At the PBEsol (partly with r²SCAN force constants) + T-matrix and Boltzmann transport level, Al-site Mo (MoAl) in AlN (charge -1, 4 unpaired electrons, no free-carrier scattering, averaged over directions) (remark: the same calculation in r2SCAN missed its lab check on dopants that give free carriers; the defect's scattering is probably a little low; leaves out scattering by the defect's spin or reorientation; rough, as an atom is too loosely held to be harmonic; rough, as its distortion may be an artifact of one k-point) shows a lattice thermal conductivity (LTC) with 1 × 10^17 defects/cm^3 at T = 300 K of 311 W m⁻¹ K⁻¹, a kL (300 K, defect conc. 1e18 cm⁻³) of 296 W m⁻¹ K⁻¹, a phonon thermal conductivity at 300 K and a defect density of 1 × 10¹⁹ cm⁻³ of 226 W m⁻¹ K⁻¹, a κL at 300 K with 1 × 10²⁰ defects/cm³ of 95.7 W m⁻¹ K⁻¹ and a kL (300 K, defect conc. 1e21 cm⁻³) of 24.1 W m⁻¹ K⁻¹.
According to r²SCAN + T-matrix and Boltzmann transport, Co at an interstitial site (Co_i) in 4H-SiC (4H polytype, charge +1, 2 unpaired electrons, no free-carrier scattering, 1e20 defects/cm³, averaged over directions) (remark: this method missed its lab check on dopants that give free carriers; the defect's scattering is probably a little low; leaves out scattering by the defect's spin or reorientation) has a κph at 300 K for a 20 nm phonon-boundary scattering length of 24.6 W m⁻¹ K⁻¹, a κph at 300 K for a 100 nm phonon-boundary scattering length of 52.1 W m⁻¹ K⁻¹ and a κph at 300 K for a 1000 nm phonon-boundary scattering length of 92.9 W m⁻¹ K⁻¹.
At the HSE06 (partly with r²SCAN force constants) + T-matrix and Boltzmann transport level, Ga-site Co (CoGa) in GaN (charge +2, no free-carrier scattering, 1e20 defects/cm³, averaged over directions) (remark: the same calculation in r2SCAN missed its lab check on dopants that give free carriers; the change in the bonds probably reaches beyond the atoms calculated; from a small supercell, whose images affect the defect strongly) shows a κL (300 K, defect mass perturbation only) of 227 W m⁻¹ K⁻¹.
At the PBEsol (partly with r²SCAN force constants) + T-matrix and Boltzmann transport level, Al-site Si (SiAl) in AlSb (charge -1, Si relaxed off the site, like an interstitial beside a vacancy, no free-carrier scattering, 1e20 defects/cm³) (remark: the same calculation in r2SCAN missed its lab check on dopants that give free carriers; the defect's scattering is probably a little low; from a small supercell, whose images affect the defect strongly) shows a lattice thermal conductivity κL at 300 K including only the force-constant perturbation of the defect of 13.6 W m⁻¹ K⁻¹.
At the HSE06 (partly with r²SCAN force constants) + T-matrix and Boltzmann transport level, Ni at an interstitial site (Ni_i) in monoclinic ZrO2 (space group #14) (charge +2, no free-carrier scattering, 1e20 defects/cm³, axes a < b < c) (remark: the same calculation in r2SCAN missed its lab check on dopants that give free carriers; the defect's scattering is probably a little low; the host's anharmonic force constants fit less well than usual) shows a lattice thermal conductivity along the a axis at 300 K of 9.52 W m⁻¹ K⁻¹, a phonon thermal conductivity in the b direction at 300 K of 10.3 W m⁻¹ K⁻¹ and a κ_lat normal to the ab plane at 300 K of 8.30 W m⁻¹ K⁻¹.
According to HSE06 (partly with r²SCAN force constants) + T-matrix and Boltzmann transport, Zn-site Co (CoZn) in ZnO (neutral, 3 unpaired electrons, 1e20 defects/cm³) (remark: the same calculation in r2SCAN missed its lab check; leaves out scattering by the defect's spin or reorientation; the change in the bonds probably reaches beyond the atoms calculated) has a lattice thermal conductivity perpendicular to the c axis at 300 K of 53.2 W m⁻¹ K⁻¹ and a κL ∥ c at 300 K of 55.1 W m⁻¹ K⁻¹.
According to r²SCAN + T-matrix and Boltzmann transport, Pt at an interstitial site (Pt_i) in GaAs (neutral, 1e20 defects/cm³) (remark: this method missed its lab check; rough, as an atom is too loosely held to be harmonic) has a LTC at 300 K with the defect modelled as massless and altering only the interatomic force constants of 15.9 W m⁻¹ K⁻¹.
At the PBEsol (partly with r²SCAN force constants) + T-matrix and Boltzmann transport level, In-site Pb (PbIn) in rhombohedral ZnInGaO4 (space group #160) (ordered model, charge +1, no free-carrier scattering, 1e20 defects/cm³, averaged over directions) (remark: the same calculation in r2SCAN missed its lab check on dopants that give free carriers; the defect's scattering is probably a little low; the real, disordered material conducts heat much less well) shows a κph at 300 K for a 20 nm phonon-boundary scattering length of 5.06 W m⁻¹ K⁻¹, a κph at 300 K for a 100 nm phonon-boundary scattering length of 8.67 W m⁻¹ K⁻¹ and a κph at 300 K for a 1000 nm phonon-boundary scattering length of 14.2 W m⁻¹ K⁻¹.
At the HSE06 (partly with r²SCAN force constants) + T-matrix and Boltzmann transport level, C on O's site in beta-Ga2O3 (space group C2/m) (threefold (two tetrahedral Ga neighbors) O site, charge -1, 1 unpaired electron, no free-carrier scattering, averaged over directions) (remark: the same calculation in r2SCAN missed its lab check on dopants that give free carriers; the defect's scattering is probably a little low; leaves out scattering by the defect's spin or reorientation) shows a lattice thermal conductivity (LTC) with 1 × 10^17 defects/cm^3 at T = 300 K of 16.2 W m⁻¹ K⁻¹, a kL (300 K, defect conc. 1e18 cm⁻³) of 16.2 W m⁻¹ K⁻¹, a phonon thermal conductivity at 300 K and a defect density of 1 × 10¹⁹ cm⁻³ of 16.1 W m⁻¹ K⁻¹, a κL at 300 K with 1 × 10²⁰ defects/cm³ of 15.4 W m⁻¹ K⁻¹ and a kL (300 K, defect conc. 1e21 cm⁻³) of 11.6 W m⁻¹ K⁻¹.